DFT results

intermediate formed when NbF5 undergoes gas-phase ligand exchange with TiCl4 to yield NbClF4 and TiCl3F, singlet state, old and new bonds both present / ωB97X-D3(BJ) / Ti-F distance (bond that the reaction forms) 2.09 Å / Ti-F Mayer bond order (bond that the reaction forms) 0.30
gaseous TiF3(OH)⁺, doublet, cation of: trifluoro(hydroxo)titanium / ωB97X-D3(BJ) / Ti-F distance (center to ligand) 1.704 Å / Ti-O distance 2.107 Å / F-Ti-F angle 114 degrees / smallest F-Ti-O angle 102 degrees / largest F-Ti-O angle 108 degrees
TiF4 + SiH(CH3)3 → TiHF3 + SiF(CH3)3 (gas-phase ligand exchange) / ωB97X-D3(BJ) / Ti-F distance (reacting bond in the first reactant) 1.74 Å / Ti-F Mayer bond order (reacting bond in the first reactant) 0.98 / Hirshfeld charge on the Ti in the first reactant 0.84 e / Si-H distance (reacting bond in the second reactant) 1.49 Å / Si-H Mayer bond order (reacting bond in the second reactant) 0.94 / Hirshfeld charge on the Si in the second reactant 0.36 e
gaseous TiF2(NMe2)2⁺, doublet, cation of: bis(dimethylamido)difluorotitanium / ωB97X-D3(BJ) / Ti-F distance (center to ligand) 1.751 Å / shortest Ti-N distance (center to ligand) 1.841 Å / longest Ti-N distance (center to ligand) 2.011 Å / F-Ti-F angle 124 degrees / smallest F-Ti-N angle 105 degrees / largest F-Ti-N angle 111 degrees